Crystal, Symmetry, Theory, Remark, Result
C24H24CuN6O8S2, "P-1, no. 2", r²SCAN+rVV10, -, elastic constant (C24) 0.0 GPa; elastic constant (C25) -2.9 GPa; elastic constant (C26) -4.8 GPa; elastic constant (C34) 26.7 GPa; elastic constant (C35) -29.6 GPa; elastic constant (C36) -9.7 GPa
MnPd5In4, P4/mmm, r2SCAN, -, elastic constant (C11) 152 GPa; elastic constant (C12) 126 GPa; elastic constant (C13) 125 GPa; elastic constant (C33) 156 GPa; elastic constant (C44) 61.8 GPa; elastic constant (C66) 64.7 GPa
TbS2, "P2_1/c, no. 14", r2SCAN, -, elastic constant (C44) 65.6 GPa; elastic constant (C55) 39.8 GPa; elastic constant (C66) 43.3 GPa; elastic constant (C15) -0.1 GPa; elastic constant (C25) 3.8 GPa; elastic constant (C35) 8.0 GPa
NpO2F2, "R-3m, no. 166", r²SCAN+rVV10, -, elastic constant (C11) 166 GPa; elastic constant (C12) 124 GPa; elastic constant (C13) 8.0 GPa; elastic constant (C33) 17.9 GPa; elastic constant (C44) 14.8 GPa; elastic constant (C14) 5.0 GPa
Ca2LaS3, "Immm, no. 71", r2SCAN, -, elastic constant (C44) 31.7 GPa; elastic constant (C55) 67.0 GPa; elastic constant (C66) 32.7 GPa
Sc3CuS, "Cmcm, no. 63", r2SCAN, -, elastic constant (C44) 37.0 GPa; elastic constant (C55) 47.4 GPa; elastic constant (C66) 66.2 GPa
Co4CuGa11, "P2/m, no. 10", r2SCAN, -, elastic constant (C44) 84.5 GPa; elastic constant (C55) 59.0 GPa; elastic constant (C66) 76.1 GPa; elastic constant (C15) 3.2 GPa; elastic constant (C25) 13.1 GPa; elastic constant (C35) 11.2 GPa
NbZn2, "Fd-3m, no. 227", r2SCAN, -, elastic constant (C11) 293 GPa; elastic constant (C12) 87.9 GPa; elastic constant (C44) 92.5 GPa
Zr6PtO, P-1, r2SCAN, -, elastic constant (C11) 206 GPa; elastic constant (C12) 64.3 GPa; elastic constant (C13) 72.6 GPa; elastic constant (C22) 197 GPa; elastic constant (C23) 76.4 GPa; elastic constant (C33) 209 GPa
YPd6P4, P-6m2, r2SCAN, elastically unstable, elastic constant (C11) 141 GPa; elastic constant (C12) 165 GPa; elastic constant (C13) 111 GPa; elastic constant (C33) 200 GPa; elastic constant (C44) 21.3 GPa
NaY(PO4)F, "C2/m, no. 12", r2SCAN, -, elastic constant (C46) -16.9 GPa
Cu3O2F2, "P2_1/c, no. 14", r2SCAN, -, elastic constant (C44) 42.8 GPa; elastic constant (C55) 36.4 GPa; elastic constant (C66) 28.3 GPa; elastic constant (C15) 13.5 GPa; elastic constant (C25) 6.8 GPa; elastic constant (C35) -0.2 GPa